Simulation summary

[HSE06] argutite (GeO2), point defect Tc_Ge, charge 0, spin 3/2, about D2h symmetry, nucleus: Ge with 6 O at 1.88 to 1.90 Å, 3.45 Å from the atom with the most spin, mean of 4 alike (remark: the isotropic part lacks core polarization): principal ⁷³Ge hyperfine value (smallest in size) = -1.91 MHz, principal ⁷³Ge hyperfine value (middle in size) = -1.91 MHz, principal ⁷³Ge hyperfine value (largest in size) = -2.31 MHz